First-principles data

At the DFT-r2SCAN level, B migration by the interstitial mechanism in Ti2CN (space group I41/amd) (at the highest saddle for diffusion within the (001) plane, B next to 1 N and 1 C) shows a vibrational energy ħω of B in the fixed host (lower of two modes across the path) of 114 meV and a vibrational energy ħω of B in the fixed host (higher of two modes across the path) of 143 meV.
According to DFT-PBEsol, the band of the Mo-O stretch of O bonded to Mo and Ti (one mode per cell) at the reacting site after the step MoO2Cl2 → MoO2Cl* + Cl* on clean anatase-phase TiO2 (101) (1.2 nm² per periodic cell) (remark: not checked against measurements; the product may have lower forms; rough, from few k-points) has an infrared intensity (per cell, summed over both in-plane directions) of 330 km/mol.
According to HSE06 on r2SCAN geometries, an O atom (bonded to 1 In, 1 Ga and 2 Zn at 1.90 to 2.25 Å) in non-crystalline In–Ga–Zn oxide with [In]:[Ga]:[Zn] = 1:1:4 (pristine structure from quench run 6) (remark: such values missed their lab check; a learned potential made the glass) has a quadrupole coupling C_Q of ¹⁷O of 3.11 MHz.
At the TASK on r2SCAN geometries level, Ge-doped InN (P63mc, 2.78% of In sites substituted, 8.9×10²⁰ cm⁻³) (neutral dopants in a periodic supercell, undoped r2SCAN lattice parameters, without SOC) (remark: the same calculation in HSE06 missed its lab check) shows an optical effective mass along c (undoped host with as many electrons in rigid bands) of 0.367 m_e and an optical effective mass perpendicular to c (undoped host with as many electrons in rigid bands) of 0.403 m_e.
At the HSE06 on r2SCAN geometries level, a Ga atom (bonded to 4 O; 3.93 Å from the defect) at an O vacancy with one H 3.3 Å away (charge -1; as H on metal; the missing O was bonded to 2 Ga and 1 Zn; the metals nearest to the vacant site are In at 1.5 Å, Ga at 1.8 Å, Zn at 2.1 Å, In at 3.2 Å and Ga at 3.3 Å) in amorphous In-Ga-Zn oxide (In:Ga:Zn = 1:2:1) (remark: such values missed their lab check; a learned potential made the glass; metals trap two of the electrons, and in HSE06 such forms are almost never as stable as charge +1; the sign means little, as η is near 1) shows a quadrupole coupling C_Q of ⁷¹Ga of -12.2 MHz.
According to r2SCAN+rVV10, β-Si3N4(0001) with 6.0 OH and 6.0 NH per nm², after adsorbing 1.3 HCl per nm² (1.50 nm² cell) (remark: a rebuilt layer, which a real surface needn't reach; the starting surface has a lower form) has a mean Bader charge (added H bonded to 1 N) of 0.41 e and a mean H-N bond length (added H bonded to 1 N) of 1.016 Å.
At the PBE0-D3(BJ)//ωB97X-D3(BJ) level, the homogeneous gas-phase protolytic reaction between BBr3 and (CH3)2NNH2 producing BBr2NHN(CH3)2 and HBr shows a reaction enthalpy at 298 K of -70.6 kJ/mol.
At the PBEsol on r2SCAN+rVV10 geometries level, (001)-oriented polar orthorhombic ZrO2 (space group Pca2_1) between short-circuited hafnium-terminated HfN(111) electrodes (single-domain slab with 8 cation planes, rock-salt-structured HfN strained to match it, abrupt contacts, P = 0 for cubic fluorite) (remark: the same calculation in HSE06 missed its lab check; a band edge is near the Fermi level in r2SCAN+rVV10, so carriers may spill into the film; electrons in the film probably pin an interface's barrier) shows an electron barrier (interface that the polarization points toward) of 0.16 eV.
According to DFT-r2SCAN, an O atom (bonded to 2 In and 2 Zn; 3.49 Å from the defect) at an O vacancy (charge 0; the missing O was bonded to 1 In and 3 Zn; nearest metals In at 1.5 Å, Zn at 1.9 Å, Zn at 2.2 Å, Zn at 2.9 Å and Zn at 3.3 Å) in a-In-Zn-O (cation ratio In:Zn = 1:1) (remark: such values missed their lab check; a learned potential made the glass) has a quadrupole coupling C_Q of ¹⁷O of -3.55 MHz and a field-gradient asymmetry η of 0.08.
According to PBE0-D3(BJ)//ωB97X-D3(BJ), the gas-phase dissociative ionization e⁻ + MgCp(iPr) → MgCp⁺ + iPr + 2 e⁻ (remark: not checked against measurements) has a thermochemical threshold energy at 0 K of 8.65 eV.
At the rev-vdW-DF2 level, the band of the N-H stretch of NH bonded to C and two Cu (one mode per cell) at the reacting site after the step aniline → NHPh* + H* (aniline dissociates at a bond to H) on bare (111)-oriented Cu (0.9 nm² per periodic cell) (remark: not checked against measurements; the product may have lower forms) shows an infrared intensity (per cell, field normal to the surface) of 0.5 km/mol.
At the rev-vdW-DF2//r2SCAN+rVV10 level, the etch step (*Ge)2(*SiH)Ge• + CCl4(g) → (*Ge)2(*SiH)GeCl + CCl3(g) (the dangling bond taking Cl from CCl4) on hydrogen-passivated Si0.5Ge0.5(100)-2×1 surface with a single H bonded to every dimer atom (A_cell = 1.22 nm²) (remark: not checked against measurements; one random arrangement of the alloy) shows an adsorption energy before reaction (negative if bound) of -0.34 eV, a reaction energy (from the separated reactants to the separated products) of -0.77 eV, a reaction energy (from the separated reactants to the adsorbed products, before desorption) of -1.00 eV and a desorption energy of the gaseous product of 0.23 eV.
At the r2SCAN+rVV10 on rescaled rev-vdW-DF2 geometries level, subsurface interstitial Cl under the W(100) surface (1.2 Cl atoms/nm², most stable site 2.15 to 4.3 Å deep) (remark: the same calculation in rev-vdW-DF2 missed its lab check on pure metals) shows an absorption energy (Cl taken from gaseous HCl minus ½ H2, negative if exothermic) of 8.76 eV and an energy relative to Cl on the surface of 11.29 eV.
According to RPBE ΔSCF on r2SCAN+rVV10 geometries, a C atom (in CH3Al; bonded to 3 H and Al, and to Ti of the surface) of the adsorbed product of the step AlMe2* → AlMe* + Me* (earlier: AlMe3 monomer dissociates at its bond to Me) on bare TiN(100) (coverage 0.86 per nm²) (remark: not checked against measurements; the program warned about the relaxation's electronic state; the product may have lower forms) has a core-level C 1s binding-energy shift (relative to C bonded to 3 H and Al in gaseous AlMe3, after adding the adsorbate-free surface's work function) of -2.88 eV.
At the DFT-HSE06 level, La on Hf's site next to Y on Hf's site in HfZrO4 (space group Pc) (an ordered alloy, in its lowest form at each charge) (remark: the pair may not be bound; not checked against measurements) shows a lowest principal value of the elastic dipole (positive if it expands the crystal) (charge -2, Fermi level at the valence band top) of 22.1 eV, a middle principal value of the elastic dipole (positive if it expands the crystal) (charge -2, Fermi level at the valence band top) of 34.1 eV and a highest principal value of the elastic dipole (positive if it expands the crystal) (charge -2, Fermi level at the valence band top) of 36.9 eV.
According to optB88-vdW//rev-vdW-DF2, the reaction cyclo[C(CH3)(NCH3)N(CH3)SiH2]* → SiH2C(CH3)(NCH3)2* on Ni/Si-terminated NiSi(010) (axes b < a < c) (remark: the same calculation in rev-vdW-DF2 missed its lab check; a bond is so stretched that an adsorbate may be little more than its pieces; the barrier may be far too high, as the path may not begin at the reactant's lowest pose; only an estimate, as no saddle converged) has an activation barrier from the adsorbed reactant of 0.29 eV.